Calculated properties

Within r2SCAN, CaAg3Zn2 (P63/mmc) is found to have a 400–700 nm absorption cross section per volume of a sphere in water in the small-particle limit of 32 μm²/μm³ and a 700–1350 nm absorption cross section per volume of a sphere in water in the small-particle limit of 2.7 μm²/μm³.
Within r2SCAN, La2PdZn3 (Pmm2, #25) is found to have a 400–700 nm absorption cross section per volume of a sphere in water in the small-particle limit of 28 μm²/μm³ and a 700–1350 nm absorption cross section per volume of a sphere in water in the small-particle limit of 4.3 μm²/μm³.
Within r2SCAN, BaIrP (Cmce, #64) is found to have a 400–700 nm absorption cross section per volume of a sphere in water in the small-particle limit of 13 μm²/μm³ and a 700–1350 nm absorption cross section per volume of a sphere in water in the small-particle limit of 4.0 μm²/μm³.
Ti4IrZn (P4/mmm, #123) was studied in r2SCAN, where its 400–700 nm absorption cross section per volume of a sphere in water in the small-particle limit equals 13 μm²/μm³ and its 700–1350 nm absorption cross section per volume of a sphere in water in the small-particle limit equals 3.6 μm²/μm³.
Y2Rh5GeB2 (P4/mbm, #127) was studied in r2SCAN, where its 400–700 nm absorption cross section per volume of a sphere in water in the small-particle limit equals 13 μm²/μm³ and its 700–1350 nm absorption cross section per volume of a sphere in water in the small-particle limit equals 5.9 μm²/μm³.
ScMg2Zn (Cmcm) was studied in r2SCAN, where its 400–700 nm absorption cross section per volume of a sphere in water in the small-particle limit equals 20 μm²/μm³ and its 700–1350 nm absorption cross section per volume of a sphere in water in the small-particle limit equals 5.2 μm²/μm³.
Within r2SCAN, Pt2GaAl3 (Pmc2_1, #26) is found to have a 400–700 nm absorption cross section per volume of a sphere in water in the small-particle limit of 14 μm²/μm³ and a 700–1350 nm absorption cross section per volume of a sphere in water in the small-particle limit of 6.5 μm²/μm³.
Within r2SCAN, SrPt4Ga2 (P4_2/mnm, #136) is found to have a 400–700 nm absorption cross section per volume of a sphere in water in the small-particle limit of 15 μm²/μm³ and a 700–1350 nm absorption cross section per volume of a sphere in water in the small-particle limit of 5.1 μm²/μm³.
Within r2SCAN, Cu2Au2Ga (C2/c, #15) is found to have a 400–700 nm absorption cross section per volume of a sphere in water in the small-particle limit of 22 μm²/μm³ and a 700–1350 nm absorption cross section per volume of a sphere in water in the small-particle limit of 2.5 μm²/μm³.
Within r2SCAN, ZrTi2Ni6 (P-1) is found to have a 400–700 nm absorption cross section per volume of a sphere in water in the small-particle limit of 8.1 μm²/μm³ and a 700–1350 nm absorption cross section per volume of a sphere in water in the small-particle limit of 5.7 μm²/μm³.
Within r2SCAN, Sc2MgZn16 (R3m, #160) is found to have a 400–700 nm absorption cross section per volume of a sphere in water in the small-particle limit of 9.0 μm²/μm³ and a 700–1350 nm absorption cross section per volume of a sphere in water in the small-particle limit of 4.4 μm²/μm³.
Within r2SCAN, Ba2AgAu4Sn3 (P-4m2, #115) is found to have a 400–700 nm absorption cross section per volume of a sphere in water in the small-particle limit of 22 μm²/μm³ and a 700–1350 nm absorption cross section per volume of a sphere in water in the small-particle limit of 6.9 μm²/μm³.
Within r2SCAN, Hf4PdC2 (Cmcm, #63) is found to have a 400–700 nm absorption cross section per volume of a sphere in water in the small-particle limit of 19 μm²/μm³ and a 700–1350 nm absorption cross section per volume of a sphere in water in the small-particle limit of 5.9 μm²/μm³.
Y2RuAl (P4/mmm, #123) was studied in r2SCAN, where its 400–700 nm absorption cross section per volume of a sphere in water in the small-particle limit equals 14 μm²/μm³ and its 700–1350 nm absorption cross section per volume of a sphere in water in the small-particle limit equals 6.1 μm²/μm³.
LaIrIn (P-62m, #189) was studied in r2SCAN, where its 400–700 nm absorption cross section per volume of a sphere in water in the small-particle limit equals 15 μm²/μm³ and its 700–1350 nm absorption cross section per volume of a sphere in water in the small-particle limit equals 6.0 μm²/μm³.
Within r2SCAN+rVV10, InRh4Te8 (F-43m, #216) is found to have a 400–700 nm absorption cross section per volume of a sphere in water in the small-particle limit of 15 μm²/μm³ and a 700–1350 nm absorption cross section per volume of a sphere in water in the small-particle limit of 5.3 μm²/μm³.
Within r2SCAN, Ba3CaSn3 (Cmcm, #63) is found to have a 400–700 nm absorption cross section per volume of a sphere in water in the small-particle limit of 17 μm²/μm³ and a 700–1350 nm absorption cross section per volume of a sphere in water in the small-particle limit of 4.0 μm²/μm³.
Ca3Pd7Zn2 (R-3m) was studied in r2SCAN, where its 400–700 nm absorption cross section per volume of a sphere in water in the small-particle limit equals 20 μm²/μm³ and its 700–1350 nm absorption cross section per volume of a sphere in water in the small-particle limit equals 4.8 μm²/μm³.
Ba2Au3Zn (Fmmm, #69) was studied in r2SCAN, where its 400–700 nm absorption cross section per volume of a sphere in water in the small-particle limit equals 30 μm²/μm³ and its 700–1350 nm absorption cross section per volume of a sphere in water in the small-particle limit equals 10 μm²/μm³.
TmPdIn (P-62m, #189) was studied in r2SCAN, where its 400–700 nm absorption cross section per volume of a sphere in water in the small-particle limit equals 18 μm²/μm³ and its 700–1350 nm absorption cross section per volume of a sphere in water in the small-particle limit equals 6.4 μm²/μm³.
Sc3AgAl3Si2 (P-62m, #189) was studied in r2SCAN, where its 400–700 nm absorption cross section per volume of a sphere in water in the small-particle limit equals 13 μm²/μm³ and its 700–1350 nm absorption cross section per volume of a sphere in water in the small-particle limit equals 4.6 μm²/μm³.
Sc4RuTe (P21/m) was studied in r2SCAN, where its 400–700 nm absorption cross section per volume of a sphere in water in the small-particle limit equals 15 μm²/μm³ and its 700–1350 nm absorption cross section per volume of a sphere in water in the small-particle limit equals 6.3 μm²/μm³.
Y2Pd6Si (R-3m, #166) was studied in r2SCAN, where its 400–700 nm absorption cross section per volume of a sphere in water in the small-particle limit equals 16 μm²/μm³ and its 700–1350 nm absorption cross section per volume of a sphere in water in the small-particle limit equals 6.2 μm²/μm³.
Ca2Pd6Zn9 (P6/mmm, #191) was studied in r2SCAN, where its 400–700 nm absorption cross section per volume of a sphere in water in the small-particle limit equals 26 μm²/μm³ and its 700–1350 nm absorption cross section per volume of a sphere in water in the small-particle limit equals 4.3 μm²/μm³.
Within r2SCAN, CrFe2Ru (P4/mmm) is found to have a 400–700 nm absorption cross section per volume of a sphere in water in the small-particle limit of 8.3 μm²/μm³ and a 700–1350 nm absorption cross section per volume of a sphere in water in the small-particle limit of 3.9 μm²/μm³.
BaSrRh2Sn2 (P4mm, #99) was studied in r2SCAN, where its 400–700 nm absorption cross section per volume of a sphere in water in the small-particle limit equals 22 μm²/μm³ and its 700–1350 nm absorption cross section per volume of a sphere in water in the small-particle limit equals 6.1 μm²/μm³.
Sr2PtAu3Ga4 (P-4m2, #115) was studied in r2SCAN, where its 400–700 nm absorption cross section per volume of a sphere in water in the small-particle limit equals 25 μm²/μm³ and its 700–1350 nm absorption cross section per volume of a sphere in water in the small-particle limit equals 4.2 μm²/μm³.
U2Mn2C3 (C2/m, #12) was studied in r2SCAN, where its 400–700 nm absorption cross section per volume of a sphere in water in the small-particle limit equals 13 μm²/μm³ and its 700–1350 nm absorption cross section per volume of a sphere in water in the small-particle limit equals 3.7 μm²/μm³.
CoRuAlSi (Pmmm, #47) was studied in r2SCAN, where its 400–700 nm absorption cross section per volume of a sphere in water in the small-particle limit equals 13 μm²/μm³ and its 700–1350 nm absorption cross section per volume of a sphere in water in the small-particle limit equals 6.0 μm²/μm³.
Ni3N (P6322) was studied in r2SCAN, where its 400–700 nm absorption cross section per volume of a sphere in water in the small-particle limit equals 15 μm²/μm³ and its 700–1350 nm absorption cross section per volume of a sphere in water in the small-particle limit equals 5.0 μm²/μm³.
Within r2SCAN, DyNiAl4 (Cmcm, #63) is found to have a 400–700 nm absorption cross section per volume of a sphere in water in the small-particle limit of 12 μm²/μm³ and a 700–1350 nm absorption cross section per volume of a sphere in water in the small-particle limit of 4.7 μm²/μm³.
Within r2SCAN, Sc2PtIn (P4/mmm, #123) is found to have a 400–700 nm absorption cross section per volume of a sphere in water in the small-particle limit of 19 μm²/μm³ and a 700–1350 nm absorption cross section per volume of a sphere in water in the small-particle limit of 7.0 μm²/μm³.